- ordered In0.2Al0.8P0.4As0.6 (space group I-4m2): HSE06 theoretical Eg 1.94 eV